Ca-site-substituted CaTiO3 in the perovskite structure (1 Zn per 8 f.u.), no residual stress, S.G. Pm, a ≤ b ≤ c in the pseudocubic frame; LDA (remark: not checked against measurements; the perovskite cell's tilts and polarity may come from its cation order; the cell is polar, so this may be a frozen ferroelectric's response; includes local shifts around the defects); formal-charge ionic polarization: 23.5 μC/cm²
ferroelectric orthorhombic HfO2, magnesium dopant on a hafnium site paired with a magnesium dopant on a hafnium site (MgHf–MgHf), charge state -1, total spin 1/2, approximate point group C1; DD-PBE0 on HSE06 geometries (remark: this charge is never the stable one; the electron may be partly the host's own); total spin population on the Hf atoms: 0.00 electrons; total spin population on the Mg atoms: 0.01 electrons; total spin population on the O atoms: 0.99 electrons
MgAl2O4 in non-crystalline form, reaction Mg-O + HF → Mg-F + H-O of one molecule with one Mg-O bond, one Mg–O bond (1.96 Å, chosen for a low saddle-point energy), Mg under attack 5-fold coordinated by O, leaving O shared by 2 Al and 1 Mg at 109° and 133° to the bond; r2SCAN+rVV10 (remark: a learned potential made the glass; other bonds change too; rough, as the saddle's unstable mode wasn't resolved; the attacked bond doesn't fully break); zero-point correction to ETS, with the free gas and the empty glass as reference: 0.00 eV
amorphous InGaO_x (In/Ga = 2/1), O atom (bonded to 3 In; 3.30 Å from the defect) at an O vacancy holding one H (charge -1; as H on metal; the missing O was bonded to 4 In; nearest metals In at 2.0 Å, In at 2.2 Å, In at 2.4 Å, In at 2.6 Å and Ga at 3.4 Å); LAK on r2SCAN geometries (remark: such values missed their lab check; a learned potential made the glass; it may ionize in a larger cell; metals trap two of the electrons, and in HSE06 such forms are almost never as stable as charge +1; includes a lasting rearrangement of the glass); ¹⁷O quadrupole coupling constant (C_Q): 5.14 MHz
In-Ga-Zn oxide (amorphous, 4:1:1 metal atomic ratio), O atom (bonded to 2 In and 1 Ga; 3.36 Å from the defect) at an O vacancy holding one H (charge -1; as H on metal; the missing O was bonded to 4 In; nearest metals In at 1.8 Å, In at 2.1 Å, In at 2.5 Å, In at 2.5 Å and Ga at 3.4 Å); LAK on r2SCAN geometries (remark: such values missed their lab check; a learned potential made the glass; it may ionize in a larger cell; metals trap two of the electrons, and in HSE06 such forms are almost never as stable as charge +1); ¹⁷O quadrupole coupling constant (C_Q): 4.06 MHz
*Hf(NH3)I → *Hf(NH3) + *I on the Hf/N-terminated HfN(100) facet; harmonic transition-state theory on RPBE//rev-vdW-DF2; log₁₀ of the forward rate constant kf (s⁻¹) at 200 °C: 8.3; log₁₀ of the forward rate constant kf (s⁻¹) at 300 °C: 8.9; log₁₀ of the forward rate constant kf (s⁻¹) at 400 °C: 9.3
O vacancy with added H near the amorphous HfO2/amorphous SiO2 interface, 1.5 Å into the a-SiO2 from interface 1; HISS (remark: one site in one model; not checked against measurements); binding energy Eb referenced to an isolated H atom, positive for a bound state, with the defect charge unchanged at +1: 4.12 eV; binding energy Eb referenced to an isolated H atom, positive for a bound state, with the defect charge unchanged at 0: 2.25 eV; Eb(H) at EF = midgap of a-HfO2 (vs. free H atom, Eb > 0 means bound): 2.83 eV
interstitial Y atom in organosilicate glass (SiCOH) with one methyl per three Si atoms, q = 0, average of the lowest-energy sites of the cells; r2SCAN (remark: this method missed its lab check; the glass is a bond-switching model); shortest interatomic distance from Y: 2.07 Å
amorphous Ga2O3, O atom (bonded to 3 Ga at 1.84 to 1.96 Å) (the lower in coupling of 2 such), defect-free, quenched sample 6; r2SCAN with semicore states (remark: such values missed their lab check; a learned potential made the glass); ¹⁷O quadrupole coupling constant (C_Q): 5.85 MHz
Al/Mo co-doped tetragonal HfO2 (P42/nmc) with 12.5% Al and 6.25% Mo on the cation sites, stress-free, Hf26Al4Mo2O64 SQS supercell, one configuration; HSE06 (remark: not checked against measurements; the tetragonal cell is distorted, and is tetragonal only on average); ε∞ (mean): 4.39
4H-SiC (P63mc), S on C's site, 4H polytype, charge +1, spin 1/2, on the hexagonal site of C, about Cs symmetry, nucleus: C with 4 Si at 1.88 to 1.90 Å, 4.46 Å from the atom with the most spin, mean of 3 alike; HSE06; principal ¹³C hyperfine coupling constant of smallest magnitude: 22.8 MHz; intermediate-magnitude principal value of the ¹³C hyperfine tensor: 22.8 MHz; largest-magnitude principal value of the ¹³C hyperfine tensor: 25.6 MHz; core contribution to A_iso(¹³C): -0.34 MHz
reaction Si3H8* + I* → SiH3SiH2SiH2* + HI* on Si-terminated TaSi2(10-12) precovered with 6.5 I per nm², A = 1.53 nm²; rev-vdW-DF2 (remark: the barrier may be too high, as the path starts above the reactants' lowest state; the surface itself rearranges; the layer rearranges into a higher form than its reference, and a lower one may exist; the search may have missed a lower arrangement of the layer; a lower path, on which other bonds change too, may exist); Si-H bond length in the transition state (breaking bond): 1.95 Å; H-I bond length in the transition state (forming bond): 1.81 Å; magnitude of the imaginary frequency at the transition state in the rigid-slab approximation: 479 1/cm; net Bader charge of the adsorbate at the transition state: -0.30 e; ZPE difference between transition state and initial state: -0.15 eV
an extra Pd atom in amorphous W4N, relaxed from the largest voids, mean over sites; r2SCAN (remark: a learned potential made the glass); Bader charge of Pd at its equilibrium site: -0.76 e; Bader volume of Pd at rest: 16.2 Å3; on-site magnetic moment of palladium in its relaxed configuration: 0 μB; relaxed NN distance around Pd: 2.42 Å
missing O atom near the interface of a HfSiO4 film on Si(001), 2.7 Å into the amorphous HfSiO4 from interface 1, the upper (001) face of Si against HfSiO4, total charge 0, reaction: the O vacancy + H2 → 2 H on its cations; HSE06 (remark: one path at one site in one model; an end point may not be fully relaxed; the path dips below its end; the end differs between HSE06 and r2SCAN; not checked against measurements); FS energy referenced to the separated reactants, neutral site and gas-phase H2: -0.58 eV
polar orthorhombic (Pca21) Hf0.5Zr0.5O2 with Y on 12.5% of the cation sites and Mo on 6.25% of the cation sites, stress-free, one quasi-random Hf13Zr13Y4Mo2O64 cell, uniform polarization reversal with oxygen crossing the cation planes, through Pbcm; r2SCAN+rVV10; volume per cation at the transition state: 33.30 Å3; theoretical energy band gap (at the transition state): 1.48 eV
alpha-Al2O3, gold dopant on an aluminum site (AuAl), M_tot = 2 μ_B at q = 0, M_tot = 1 μ_B at q = -1; HSE06 (remark: the carrier changes its orbital on the way; such barriers missed their lab check, and real ones can be far lower); Marcus electron-capture barrier, q = 0: 1.67 eV; classical hole-capture energy barrier from the crossing of the configuration-coordinate curves, initial charge -1: 1.31 eV; hole capture barrier from Marcus theory (initial charge state -1): 0.94 eV
gaseous PCl2(OiPr), name: dichloro(isopropoxy)phosphine; binary-encounter-Bethe (BEB) theory on G0W0 levels//ωB97X-D3(BJ) (remark: not checked against measurements); total electron impact ionisation cross-section at 100 eV: 19.4 Å²; total electron impact ionisation cross-section at 200 eV: 15.3 Å²; total electron impact ionisation cross-section at 500 eV: 8.89 Å²; total electron impact ionisation cross-section at 1000 eV: 5.36 Å²
In-Ga-Zn oxide (amorphous, 10:1:1 metal atomic ratio), hydroxyl's O at interstitial H (charge -1; with two electrons trapped on metals); LAK on r2SCAN geometries (remark: such values missed their lab check; a learned potential made the glass; most sites may ionize in a larger cell; some sites aren't minima in HSE06; most sites include a lasting rearrangement of the glass; most sites are probably less stable than at charge +1); unsigned ¹⁷O QCC (C_Q), avg. of 30 sites: 5.82 MHz; lowest absolute value of C_Q(¹⁷O) across 30 sites: 4.21 MHz; largest absolute ¹⁷O quadrupole coupling constant C_Q among 30 sites: 7.35 MHz; variability (1 SD) in the magnitude of the ¹⁷O QCC (C_Q) across 30 sites: 0.80 MHz; magnitude of the ¹⁷O quadrupole coupling constant C_Q (e²qQ/h), mean of 7 sites bonded to 2 In: 5.82 MHz; average absolute ¹⁷O quadrupole coupling constant C_Q for the 3 sites where O is bonded to 2 In and 1 Ga: 5.79 MHz
decomposition of surface-bound RhCl3 to surface-bound RhCl2 and Cl on Rh(111) with 9.9 coadsorbed CO per nm², A = 1.01 nm²; harmonic transition-state theory on r2SCAN+rVV10//rev-vdW-DF2 (remark: the same calculation in rev-vdW-DF2 missed its lab check on clean surfaces' barriers; the slab's lower magnetic state isn't used; may be too fast, as any rise to the separated fragments isn't counted); log₁₀ of the forward rate constant kf (s⁻¹) at 200 °C: 6.3; log₁₀ of the forward rate constant kf (s⁻¹) at 300 °C: 7.5; log₁₀ of the forward rate constant kf (s⁻¹) at 400 °C: 8.4; common logarithm of the reaction probability per surface collision from the gas phase at 300 °C, layer blocking not included: 0.0
SiO2(101) (α-cristobalite, 4.9 single silanols/nm²), reaction O-Si(SiCl3)Cl2* + H2O → O-SiCl2(OH)* + SiHCl3 (co-reactant's ligand exchange; following O-H* + Si2Cl6 → O-Si(SiCl3)Cl2* + HCl; the grafted Si is bonded to one O of the surface; SiCl3 = trichlorosilyl), simulation cell of area 1.63 nm²; transition-state theory on rev-vdW-DF2//r2SCAN+rVV10 (remark: r2SCAN+rVV10 missed its lab check on barriers; a higher saddle may lie on the way; other bonds change too); decadic logarithm of the rate of passage over the barrier (s⁻¹ per empty site) starting from gas at 1 Torr and 100 °C: -12.1; decadic logarithm of the rate of passage over the barrier (s⁻¹ per empty site) starting from gas at 1 Torr and 200 °C: -9.2; decadic logarithm of the rate of passage over the barrier (s⁻¹ per empty site) starting from gas at 1 Torr and 300 °C: -7.3; decadic logarithm of the rate of passage over the barrier (s⁻¹ per empty site) starting from gas at 1 Torr and 400 °C: -5.9; log_10 k(100 °C) for barrier crossing by the adsorbed reactant (k in s⁻¹): -9.1; log_10 k(200 °C) for barrier crossing by the adsorbed reactant (k in s⁻¹): -4.6
Si3N4 on the polar planes of GaN, Si atom (bonded to 3 N at 1.73 to 1.80 Å; 1.7 Å from the defect's centre; 4.5 Å into the amorphous Si3N4 from the interface at the Ga face (0001) of GaN) at an N vacancy (charge 0; spin moment 1 μB; 3.4 Å into the amorphous Si3N4 from the interface at the Ga face (0001) of GaN) in a stack; HSE06 ΔSCF (remark: atoms' shifts narrowly missed their lab check; one small model of the interface; the mean of any spin-split line; the frozen core made Si's shifts 12% too large in test molecules); Si 2p core-level shift relative to the same atom in the defect-free structure: -0.82 eV
YAl3N4 (Cm), Bi on Y's site, an ordered alloy; r2SCAN with HSE06 band edges (remark: spin-orbit coupling matters here, and is left out; the host's gap may be too narrow); (+1/+2) defect level above the top of the valence band: 1.61 eV; (+1/+2) defect level below the bottom of the conduction band: 2.10 eV; (0/+1) defect level above the top of the valence band: 2.30 eV; (0/+1) defect level below the bottom of the conduction band: 1.41 eV
protonolysis reaction SiH3N(CH3)2(g) + CH3CH(CH3)OH(g) → SiH3OCH(CH3)2(g) + HN(CH3)2(g); r2SCAN-D4//ωB97X-D3(BJ) (remark: the same calculation in ωB97M-V missed its lab check on activation energies); enthalpy of activation at 298 K (singlet pathway, from separated reactants): 39.1 kJ/mol
monolayer MoTe2 with an adsorbed Al_5 cluster, lowest total energy among the structures sampled, no cluster-surface reaction; r2SCAN+rVV10 (remark: this method missed its lab check); −E_form per atom of the adsorbed cluster, relative to isolated adatoms (positive = stable): 0.77 eV; E_(N−1) + E1 − EN (adsorbed clusters and isolated adatom): 1.03 eV; formation energy per atom with respect to bulk metal: 1.53 eV; average binding energy per atom of the supported cluster, free-atom reference (positive = bound): 2.21 eV; energy to split into supported clusters of 3 and 2 atoms: 2.16 eV